{"compound": "orthorhombic Co2MoSi3", "space_group": "Pmc21", "method": "GGA-PBE", "lattice constant a [Å]": 3.442, "lattice constant b [Å]": 8.731, "lattice constant c [Å]": 5.144}